{"formula": "substitutional Cu on the W site in freestanding 2H-WSe₂ monolayer", "xc": "r²SCAN+rVV10", "remark": "such values missed their lab check", "(2-/-) thermodynamic transition level above the valence band edge [eV]": 2.00, "(2-/-) thermodynamic transition level below the conduction band edge [eV]": -0.30, "(-1/-2) charge transition level relative to the vacuum level [eV]": -3.34}
{"formula": "o-hafnium dioxide", "sg": "Pca2₁, orthorhombic", "case": "point defect Tiᵢ", "xc": "DD-RSH-CAM", "remark": "a lower state may be missing; less sure for a partly filled d or f shell; a charge may not be stable; this method missed its lab check", "(+/2+) thermodynamic transition level above the valence band edge [eV]": 5.27, "(+/2+) thermodynamic transition level below the conduction band edge [eV]": 1.83, "(0/+) thermodynamic transition level above the valence band edge [eV]": 5.50, "(0/+) thermodynamic transition level below the conduction band edge [eV]": 1.60}
{"formula": "baddeleyite (zirconium oxide)", "case": "Cl_O–F_O center, in its lowest form at each charge", "xc": "r²SCAN", "remark": "its two charges lie on unlike sites or axes; not checked against measurements", "(+/2+) thermodynamic transition level above the valence band edge [eV]": 3.90, "linear pressure coefficient of ε(+2/+1) − E_VBM [meV/GPa]": 12, "linear pressure coefficient of E_CBM − ε(+2/+1) [meV/GPa]": -11}
{"formula": "4H-carborundum", "sg": "P6₃mc, hexagonal", "case": "point defect Al_C, in its lowest form at each charge", "xc": "DD-r²SCAN", "remark": "the same atoms are lower as another defect; its two charges lie on unlike sites or axes; not checked against measurements", "(-/0) thermodynamic transition level above the valence band edge [eV]": 2.04, "linear pressure coefficient of ε(0/-1) − E_VBM [meV/GPa]": 10, "linear pressure coefficient of E_CBM − ε(0/-1) [meV/GPa]": -7, "observed": "SiC (4H, P63mc): defect level above the valence band = 191 meV (for Al, acceptor, photoluminescence)"}